Simulation summary

Crystal & Symmetry & Method & Result & lab value \\
\hline
Cs$_{2}$NaTlF$_{6}$ & Fm-3m & DFT-HSE06 & calculated minimum vertical gap between the valence and conduction bands 5.70 eV; theoretical density 5.39 g/cm3; formation energy ΔE$_{cp}$ relative to the most competing phases -28 meV/atom & - \\
BaMgGe & P4/nmm & r2SCAN+rVV10 & modulus of elasticity in shear 25 GPa; modulus of elasticity 62 GPa & - \\
rock-salt MnO & Fm-3m & PBE+U & theoretical density 5.14 g/cm3 & density 5.365 g/cm³ (rock salt, 298 K, X-ray) \\
Na$_{3}$LaO$_{3}$ & Pm-3m & DFT-r2SCAN & theoretical density 3.69 g/cm3; formation energy ΔE$_{cp}$ relative to the most competing phases 25 meV/atom; E$_{coh}$ per atom 4.45 eV per atom & - \\